Computed values

Compound & System & Functional & Remark & ¹⁷O quadrupolar coupling constant C_Q [MHz] \\
\hline
low-density amorphous InGaZnO4 (5.24 g/cm³) & O atom (bonded to 2 Ga and 1 Zn; 3.14 Å from the defect) at interstitial H (charge +1; as a hydroxyl; nearest metals In at 2.6 Å, In at 2.6 Å, In at 2.9 Å, Ga at 3.1 Å and In at 3.1 Å) & HSE06 on r2SCAN geometries & such values missed their lab check; a learned potential made the glass; the sign means little, as η is near 1 & -4.44 \\